Relaxed structures from a DFT study of the P vacancy at the P core of the 30° Shockley partial in InP (F-43m)

They can include metastable forms and reference structures, such as a clean host or a free molecule. Learned potentials proposed many of the starting structures, and made any amorphous part.

The defect in the dipole's cell (In288P287, charge -2, net moment 1 μB), relaxed in r2SCAN:
575
Lattice="22.3452 -20.4671 0.9988 21.172 20.4671 -0.9253 0 0 16.707" pbc="T T T"
P 13.007 9.77 -0.412
In 15.432 10.617 -0.277
In 29.917 10.701 -0.323
P 17.887 6.378 -0.236
P 25.148 6.384 -0.194
In 20.305 7.224 -0.193
In 27.553 7.244 -0.25
P 20.29 9.782 -0.206
P 27.526 9.801 -0.245
In 22.705 10.638 -0.195
P 15.47 13.183 -0.249
P 22.72 13.194 -0.151
In 17.895 14.037 -0.167
In 25.132 14.06 -0.178
In 25.216 3.827 -0.138
P 17.972 16.596 -0.07
P 25.182 16.611 -0.09
In 15.795 0.408 0.023
In 20.401 17.464 -0.044
In 27.997 -2.981 0.228
In 13.486 -3.003 0.255
P 32.977 -3.745 0.366
In 32.951 -6.328 0.479
P 8.749 -7.227 0.648
In 11.148 -6.352 0.553
P 11.115 -3.826 0.648
In 6.415 -2.966 0.775
In 35.418 -2.929 0.852
P 6.601 -0.426 0.944
In 4.231 0.429 1.045
P 42.963 -0.444 1.112
In 40.573 0.422 1.176
P 35.619 -0.396 1.286
P 4.434 2.984 1.264
In 6.907 3.743 1.359
P 6.937 6.33 1.436
In 35.924 3.896 1.524
P 35.965 6.448 1.564
In 9.366 7.172 1.599
P 11.755 2.686 1.668
P 33.519 3.133 1.692
P 14.197 6.271 1.744
In 31.145 7.311 1.709
P 31.131 9.855 1.741
In 11.794 10.655 1.655
In 11.689 -0.004 1.809
In 14.171 3.665 1.814
P 28.763 6.398 1.831
In 16.616 7.167 1.839
P 16.637 9.742 1.818
In 26.331 10.672 1.849
P 19.174 2.972 1.938
In 28.825 3.837 1.888
P 21.527 6.38 1.899
In 23.939 7.238 1.893
P 23.921 9.796 1.888
In 19.057 10.61 1.879
P 19.091 13.174 1.923
P 26.351 13.23 1.894
In 21.509 14.039 1.943
P 31.265 -0.453 1.976
P 26.427 2.973 1.953
In 21.585 3.821 1.959
P 21.576 16.597 2.041
In 23.998 17.466 2.017
P 24.175 -0.442 2.098
In 19.319 0.42 2.116
In 26.574 0.418 2.064
P 16.925 -0.428 2.166
P 19.532 -17.484 2.305
In 21.944 -16.626 2.258
P 22.009 -14.065 2.34
In 24.429 -13.219 2.345
In 21.993 -6.393 2.332
P 21.928 -3.838 2.25
P 29.234 -3.843 2.349
In 17.066 -2.98 2.282
In 24.339 -2.994 2.26
In 33.508 0.666 2.333
In 17.199 -13.188 2.402
P 24.448 -10.657 2.37
P 17.201 -10.636 2.428
In 19.609 -9.791 2.375
In 26.873 -9.82 2.415
P 26.86 -7.257 2.379
P 19.582 -7.237 2.351
In 14.74 -6.363 2.445
P 14.673 -3.818 2.386
In 31.653 -2.953 2.39
In 29.281 -6.403 2.453
P 31.729 -10.708 2.551
In 12.366 -9.765 2.572
P 12.344 -7.219 2.618
P 34.165 -7.23 2.595
In 7.581 -6.313 2.74
In 9.973 -2.434 2.658
In 36.599 -6.407 2.826
P 7.672 -3.761 2.823
P 36.66 -3.845 2.922
In 39.109 -3.012 3.023
P 2.996 -0.442 3.105
In 8.082 0.117 3.06
P 39.368 -0.461 3.244
In 0.61 0.427 3.16
In 36.979 0.375 3.356
P 8.138 2.779 3.423
P 37.095 2.962 3.576
In 10.558 3.647 3.699
P 10.582 6.253 3.701
In 34.769 7.291 3.668
In 32.378 3.996 3.808
P 32.342 6.525 3.799
In 12.989 7.17 3.807
P 13.003 9.756 3.759
In 29.925 10.689 3.84
P 15.489 2.936 3.938
P 17.871 6.353 3.938
In 27.555 7.25 3.92
P 27.527 9.804 3.926
In 15.424 10.617 3.893
P 15.455 13.185 3.926
P 30.035 2.972 3.962
In 17.911 3.791 4.003
In 25.213 3.826 4.032
P 25.151 6.383 3.978
In 20.29 7.209 3.978
P 20.281 9.769 3.968
In 22.697 10.629 3.977
P 22.715 13.186 4.022
In 17.881 14.034 4.012
In 25.127 14.052 3.99
In 30.123 0.391 4.103
P 22.812 2.97 4.053
P 17.947 16.594 4.119
P 25.181 16.604 4.089
In 20.372 17.462 4.135
P 27.734 -0.452 4.189
P 13.117 -0.442 4.202
P 20.576 -0.439 4.185
In 15.551 0.381 4.19
In 22.967 0.416 4.175
P 23.136 -17.479 4.344
In 25.565 -16.627 4.346
In 20.708 -2.991 4.33
In 18.318 -16.63 4.401
P 25.634 -14.064 4.435
In 20.798 -13.212 4.432
P 23.209 -7.247 4.428
In 18.372 -6.39 4.442
P 25.566 -3.851 4.367
P 18.31 -3.84 4.359
In 27.984 -2.996 4.411
P 18.388 -14.066 4.477
In 28.069 -13.236 4.498
P 20.813 -10.651 4.461
P 28.095 -10.666 4.514
In 15.997 -9.787 4.524
In 23.229 -9.805 4.454
P 15.971 -7.24 4.507
In 25.629 -6.408 4.455
P 32.991 -3.735 4.539
In 13.447 -2.949 4.482
P 13.593 -10.634 4.623
In 30.523 -9.814 4.618
P 30.535 -7.235 4.56
In 11.099 -6.287 4.673
In 32.954 -6.322 4.653
P 11.025 -3.714 4.695
P 8.733 -7.232 4.811
In 6.424 -2.995 4.931
In 35.458 -2.972 5.021
P 6.601 -0.446 5.122
In 33.592 0.658 5.132
In 4.218 0.429 5.195
P 42.89 -0.443 5.296
In 40.5 0.424 5.376
P 4.433 2.984 5.43
P 35.836 -0.471 5.488
In 6.902 3.763 5.458
P 6.933 6.343 5.584
In 35.949 3.903 5.681
P 35.972 6.452 5.744
In 9.366 7.168 5.757
In 11.794 10.653 5.825
P 11.825 2.86 5.892
P 33.561 3.109 5.865
P 14.222 6.341 5.928
In 31.138 7.312 5.906
P 31.125 9.853 5.919
In 14.247 3.767 6.004
In 28.813 3.838 6.029
P 28.756 6.397 6.002
In 16.645 7.199 6.014
P 16.646 9.765 5.99
In 26.311 10.627 6.025
P 19.176 2.967 6.103
P 26.417 2.971 6.125
In 21.587 3.814 6.13
P 21.52 6.37 6.07
In 23.932 7.22 6.065
P 23.901 9.775 6.062
In 19.067 10.618 6.054
P 19.093 13.178 6.095
P 26.301 13.177 6.073
In 21.51 14.04 6.115
P 16.946 -0.444 6.228
P 31.468 -0.382 6.179
In 19.337 0.414 6.24
P 21.567 16.598 6.209
In 23.98 17.474 6.181
P 24.151 -0.448 6.286
In 26.539 0.416 6.263
In 21.924 -16.621 6.435
P 21.926 -3.842 6.432
In 17.094 -2.989 6.439
In 24.336 -2.998 6.44
In 12.102 0.343 6.442
P 19.511 -17.483 6.482
P 22 -14.06 6.516
In 24.419 -13.208 6.518
P 24.447 -10.647 6.546
P 19.582 -7.239 6.533
In 21.992 -6.396 6.512
P 14.712 -3.864 6.514
P 29.26 -3.82 6.522
In 17.205 -13.186 6.577
P 17.201 -10.634 6.608
In 19.61 -9.793 6.554
In 26.873 -9.809 6.59
P 26.868 -7.244 6.555
In 14.753 -6.409 6.598
In 29.292 -6.385 6.627
In 31.682 -2.908 6.565
P 31.73 -10.712 6.721
In 12.37 -9.797 6.707
P 12.348 -7.253 6.696
P 34.161 -7.233 6.769
In 7.532 -6.437 6.925
In 9.94 -3.1 6.93
In 36.595 -6.412 7.013
P 7.531 -3.902 7.023
P 36.646 -3.851 7.128
In 39.086 -2.996 7.212
P 2.954 -0.432 7.248
In 0.577 0.434 7.311
In 7.648 0.417 7.279
P 39.307 -0.442 7.466
In 36.917 0.457 7.609
P 8.083 2.945 7.6
P 9.924 -0.626 7.735
P 37.092 3.015 7.768
In 34.758 7.293 7.847
In 10.56 3.716 7.912
P 10.572 6.305 7.887
P 13.005 9.779 7.938
In 32.362 3.912 7.957
P 32.349 6.465 7.967
In 12.991 7.201 7.993
In 29.911 10.652 8.024
P 15.551 2.965 8.114
P 29.996 3.004 8.129
P 17.893 6.381 8.115
In 27.548 7.224 8.101
P 20.285 9.779 8.146
P 27.515 9.778 8.105
In 15.433 10.622 8.072
P 15.467 13.186 8.103
In 30.178 0.455 8.21
P 22.809 2.966 8.23
In 17.959 3.825 8.179
In 25.214 3.819 8.212
P 25.142 6.374 8.156
In 20.309 7.222 8.155
In 22.699 10.629 8.155
P 22.702 13.184 8.201
In 17.891 14.038 8.186
In 25.111 14.039 8.17
P 27.784 -0.435 8.337
In 15.849 0.424 8.342
P 17.96 16.596 8.285
P 25.132 16.591 8.261
In 20.385 17.466 8.314
P 13.513 -0.495 8.406
P 20.539 -0.436 8.36
In 22.939 0.411 8.359
P 23.128 -17.475 8.514
In 25.557 -16.616 8.511
P 18.301 -3.838 8.54
P 25.577 -3.841 8.543
In 20.702 -2.988 8.509
In 18.326 -16.617 8.587
P 25.629 -14.057 8.606
In 20.799 -13.207 8.613
P 20.817 -10.647 8.64
In 23.232 -9.801 8.633
P 23.216 -7.242 8.606
In 18.363 -6.392 8.62
In 25.635 -6.399 8.63
In 13.552 -3.044 8.626
In 27.997 -2.982 8.58
P 18.389 -14.057 8.657
In 28.067 -13.24 8.662
P 28.094 -10.668 8.685
In 15.984 -9.795 8.705
P 15.958 -7.244 8.691
P 30.531 -7.236 8.735
P 32.977 -3.744 8.718
P 13.57 -10.62 8.804
In 30.521 -9.814 8.788
In 32.952 -6.328 8.829
In 11.182 -6.556 8.851
P 11.229 -4.046 8.87
P 8.741 -7.279 8.992
In 6.356 -3.009 9.115
In 35.419 -2.927 9.205
P 6.385 -0.45 9.291
In 4.055 0.464 9.382
P 42.934 -0.443 9.484
In 40.549 0.425 9.538
P 35.622 -0.393 9.641
P 4.404 3.004 9.611
In 6.866 3.823 9.672
P 6.921 6.385 9.776
In 35.922 3.9 9.882
P 35.961 6.453 9.927
In 9.362 7.201 9.948
P 9.976 -0.63 9.981
P 11.895 2.927 10.041
P 33.518 3.135 10.048
In 11.797 10.668 10.007
P 14.246 6.38 10.101
In 31.144 7.297 10.065
P 31.13 9.84 10.098
In 14.306 3.818 10.173
In 28.823 3.83 10.242
P 28.76 6.39 10.186
In 16.668 7.224 10.194
In 23.938 7.227 10.246
P 16.657 9.784 10.172
P 23.909 9.783 10.241
In 19.077 10.632 10.234
In 26.317 10.636 10.201
P 26.315 13.189 10.243
P 31.266 -0.452 10.331
P 19.189 2.975 10.288
P 26.424 2.97 10.307
In 21.597 3.822 10.311
P 21.528 6.378 10.251
P 19.096 13.191 10.277
In 21.513 14.046 10.3
In 12.261 0.41 10.405
In 26.572 0.415 10.418
P 21.57 16.603 10.396
In 23.985 17.472 10.376
P 16.971 -0.433 10.486
P 24.173 -0.443 10.451
In 19.359 0.423 10.456
In 21.93 -16.618 10.613
P 21.929 -3.839 10.606
In 17.108 -2.986 10.633
In 24.341 -2.995 10.615
P 19.52 -17.481 10.66
P 22.003 -14.059 10.695
In 24.422 -13.211 10.7
P 24.445 -10.651 10.725
In 19.608 -9.794 10.731
P 26.859 -7.251 10.732
P 19.582 -7.239 10.708
In 21.994 -6.394 10.688
P 14.723 -3.859 10.736
P 29.234 -3.842 10.703
In 31.654 -2.952 10.743
In 33.509 0.667 10.69
In 17.198 -13.191 10.758
P 17.199 -10.639 10.785
In 26.87 -9.813 10.765
In 14.756 -6.409 10.793
In 29.282 -6.402 10.805
P 31.728 -10.687 10.901
In 12.377 -9.809 10.932
P 34.166 -7.22 10.947
In 9.98 -3.087 10.854
P 12.361 -7.267 10.976
In 7.547 -6.421 11.09
In 36.601 -6.401 11.18
P 7.571 -3.875 11.154
In 7.833 0.422 11.202
P 36.66 -3.84 11.277
In 39.109 -3.009 11.383
P 2.96 -0.436 11.487
In 0.579 0.434 11.535
P 39.366 -0.459 11.614
In 36.977 0.377 11.718
P 8.145 2.934 11.741
P 37.093 2.964 11.933
In 34.766 7.299 12.037
In 10.61 3.734 12.081
P 10.586 6.32 12.056
P 13.01 9.788 12.116
In 32.377 3.998 12.165
P 32.34 6.527 12.16
In 13.004 7.211 12.173
In 29.928 10.68 12.199
P 15.543 2.975 12.297
P 30.033 2.973 12.319
P 17.895 6.379 12.294
P 25.152 6.384 12.334
In 20.312 7.226 12.335
In 27.556 7.248 12.277
P 20.294 9.785 12.323
P 27.528 9.802 12.282
In 15.435 10.637 12.251
In 22.709 10.64 12.334
P 15.462 13.202 12.282
In 25.14 14.062 12.349
P 22.812 2.972 12.411
In 17.96 3.82 12.363
In 25.214 3.826 12.389
P 22.727 13.198 12.376
In 17.889 14.043 12.37
P 25.205 16.619 12.43
P 27.731 -0.452 12.545
P 20.58 -0.436 12.545
In 15.709 0.426 12.54
In 22.972 0.418 12.532
In 30.121 0.392 12.458
P 17.954 16.602 12.476
In 20.381 17.466 12.499
P 13.309 -0.449 12.569
P 23.125 -17.473 12.697
In 25.551 -16.616 12.705
P 25.565 -3.85 12.724
P 18.317 -3.839 12.725
In 20.715 -2.989 12.689
In 18.316 -16.627 12.761
P 18.387 -14.064 12.835
P 25.629 -14.056 12.791
In 20.798 -13.21 12.792
P 20.813 -10.65 12.819
In 23.23 -9.804 12.813
P 23.209 -7.245 12.785
In 18.373 -6.392 12.799
In 25.63 -6.408 12.812
In 13.482 -2.999 12.8
In 27.984 -2.996 12.766
In 28.058 -13.214 12.857
P 28.093 -10.649 12.867
In 15.996 -9.794 12.885
P 15.972 -7.248 12.873
P 30.536 -7.227 12.914
P 32.991 -3.732 12.894
P 13.587 -10.623 13.009
In 30.524 -9.805 12.975
In 11.127 -6.334 13.042
In 32.956 -6.318 13.009
P 11.07 -3.763 13.055
P 8.743 -7.241 13.169
In 6.454 -2.981 13.289
In 35.458 -2.971 13.378
P 6.724 -0.427 13.38
In 4.301 0.423 13.515
In 33.59 0.66 13.489
P 42.901 -0.442 13.681
In 40.509 0.425 13.745
P 35.833 -0.471 13.847
P 4.444 2.983 13.771
In 6.889 3.807 13.828
P 6.935 6.375 13.936
In 35.948 3.906 14.038
P 35.973 6.455 14.105
In 9.372 7.189 14.13
P 11.868 2.927 14.224
P 33.561 3.111 14.222
In 11.797 10.662 14.188
P 14.241 6.371 14.283
In 31.139 7.325 14.266
P 16.658 9.783 14.346
P 31.126 9.868 14.285
In 14.282 3.803 14.359
In 28.813 3.844 14.386
P 21.528 6.379 14.431
P 28.759 6.404 14.361
In 16.661 7.221 14.369
In 23.939 7.231 14.422
P 23.913 9.787 14.419
In 19.079 10.631 14.41
In 26.322 10.648 14.381
P 26.325 13.2 14.427
P 31.467 -0.381 14.534
P 19.183 2.975 14.473
P 26.418 2.975 14.482
In 21.593 3.822 14.492
P 19.108 13.19 14.45
In 21.526 14.051 14.473
In 24.022 17.484 14.539
P 16.963 -0.434 14.621
P 24.148 -0.445 14.646
In 19.351 0.421 14.609
In 26.537 0.419 14.62
P 21.6 16.609 14.563
In 12.099 0.391 14.652
P 19.515 -17.481 14.838
In 21.93 -16.622 14.797
P 21.924 -3.838 14.794
In 17.084 -2.984 14.797
In 24.336 -2.996 14.797
P 22.004 -14.061 14.874
In 17.206 -13.183 14.936
In 24.424 -13.21 14.884
P 24.45 -10.649 14.903
In 19.61 -9.79 14.912
P 19.581 -7.235 14.893
P 26.87 -7.246 14.912
In 21.991 -6.393 14.869
P 14.7 -3.858 14.876
P 29.26 -3.819 14.877
In 31.682 -2.908 14.92
P 17.201 -10.63 14.971
In 26.876 -9.812 14.955
In 14.748 -6.399 14.957
In 29.293 -6.385 14.984
P 31.732 -10.695 15.08
In 12.36 -9.748 15.093
P 12.33 -7.194 15.121
P 34.164 -7.225 15.126
In 7.556 -6.39 15.279
In 9.973 -2.94 15.274
In 36.598 -6.408 15.372
P 7.583 -3.854 15.368
P 36.65 -3.848 15.484
In 39.091 -2.996 15.569
P 3.064 -0.425 15.603
In 7.836 0.422 15.571
In 0.661 0.426 15.667
P 39.308 -0.443 15.826
P 10.119 -0.498 15.899
P 8.086 2.967 15.93
In 36.919 0.456 15.965
P 37.097 3.013 16.12
P 10.577 6.29 16.239
In 34.757 7.306 16.203
In 10.558 3.688 16.274
In 32.362 3.918 16.312
P 32.351 6.471 16.323
In 12.988 7.187 16.356
P 15.532 2.953 16.475
P 29.998 3.007 16.483
In 17.936 3.822 16.543
In 30.177 0.458 16.563
P 22.811 2.97 16.591
P 13.462 -0.472 16.694
P 20.532 -0.431 16.734
P 27.785 -0.434 16.692
In 22.933 0.415 16.721
P 23.151 -17.479 16.867
In 18.331 -16.618 16.943
In 25.584 -16.634 16.875
P 18.287 -3.828 16.902
P 25.578 -3.841 16.898
In 20.691 -2.984 16.867
P 18.393 -14.058 17.013
P 25.641 -14.071 16.962
In 28.081 -13.257 17.041
In 20.803 -13.207 16.969
P 28.098 -10.681 17.048
P 20.82 -10.648 16.994
In 23.234 -9.801 16.989
P 23.217 -7.243 16.96
In 18.355 -6.382 16.976
In 25.636 -6.4 16.986
In 15.982 -9.778 17.064
P 15.949 -7.227 17.055
P 30.532 -7.238 17.092
P 13.569 -10.605 17.167
In 30.522 -9.817 17.152
